Calculated properties

- Hg1 Li2 Si1 Te4 (#121): r²SCAN+rVV10 in-plane (ab) hole effective mass 0.76 m₀, effective mass of holes in the c direction 1.5 m₀
- Ag1 Cu1 Hf1 Zn1 (#216): r2SCAN meta-GGA N(E_F) with SOC 0.34 per eV per atom
- B4 Mo3 W1 (#38): r2SCAN meta-GGA interband imaginary permittivity ε″ at 3 eV 12, interband imaginary permittivity ε″ at 5 eV 18
- Rh7Pt2 (P-31m): r2SCAN meta-GGA DOS at E_F 1.50 per eV per atom
- C2 P1 Sb1 Zr4 (#187): r2SCAN meta-GGA orbital-resolved DOS at E_F for Zr 4d (eV⁻¹ per Zr atom) 0.64, orbital-resolved DOS at E_F for C 2p (eV⁻¹ per C atom) 0.16, orbital-resolved DOS at E_F for Sb 5s (eV⁻¹ per Sb atom) 0.049, orbital-resolved DOS at E_F for Sb 5p (eV⁻¹ per Sb atom) 1.02, orbital-resolved DOS at E_F for P 3p (eV⁻¹ per P atom) 0.19
- At6 Gd1 K3 (#5): r²SCAN+rVV10 average net Bader charge per K atom 0.81 e, average net Bader charge per Gd atom 1.82 e, average net Bader charge per At atom -0.71 e
- Bi2 Sr1 (#11): r²SCAN+rVV10 stiffness matrix element C46 0.5 GPa
- LaNbRu2 (P4/mmm): r2SCAN meta-GGA unscreened Drude plasma energy 5.09 eV, unscreened plasma energy (minimum over polarisation directions) 4.50 eV, lowest plasmon energy 11.71 eV, solar absorptivity of the opaque material 39 %, visible light transmittance of a 10 nm film 17 %, energy width ΔE of the hyperbolic window 0.00 eV